crystal	space group	theory	remark	result
Na3Y3(BO3)4	No. 186	DFT (r2SCAN)	-	computed E_g^dir 3.72 eV
RaLa2FeS5	No. 140	hybrid DFT (HSE06)	-	computed E_g^dir 1.58 eV; computed E_g (with SOC) 1.44 eV
BaH6F8	No. 190	hybrid DFT (HSE06)	-	computed E_g^dir 10.13 eV; computed E_g (with SOC) 10.11 eV
Sr2ZnSnS5	No. 36	hybrid DFT (HSE06)	-	computed E_g^dir 1.49 eV; computed E_g (with SOC) 1.49 eV; computed SOC-corrected minimum direct gap 1.49 eV
Cd2SbAt	No. 122	hybrid DFT (HSE06)	-	computed E_g^dir 1.03 eV; computed E_g (with SOC) 0.53 eV; computed SOC-corrected minimum direct gap 0.53 eV
SnCl4	P21/c	hybrid DFT (HSE06)	-	computed E_g^dir 4.67 eV; computed E_g (with SOC) 4.65 eV; computed SOC-corrected minimum direct gap 4.65 eV
HoBi2O4Br	No. 123	hybrid DFT (HSE06)	4f levels left out	computed E_g^dir 2.85 eV; computed E_g (with SOC) 2.14 eV; computed SOC-corrected minimum direct gap 2.69 eV
NaBa3Gd3Si6O20	Ama2	hybrid DFT (HSE06)	-	computed E_g^dir 6.46 eV